When HgZn2Te3(1 0 0) (I-4m2) (film 6.6 angstroms in thickness) is calculated with HSE12, the calculated electronic band gap is 2.2 eV.
We ran DFT-HSE06 on Pb3Se2Te (P2/m) and found that its calculated electronic band gap is 0.6 eV.
When La2AgP2O(1 1 0) (C2/m) (film 4.0 angstroms in thickness) is calculated with DFT-HSE06, the conduction band minimum below the vacuum level is 1.9 eV.
When SrCaAgBi (F-43m) is calculated with ωB97X (remark: doubtful), the calculated maximum bandgap in the neighbourhood of the Fermi energy is 4.202 eV and the calculated E_gap (HOMO-LUMO) is 4.202 eV.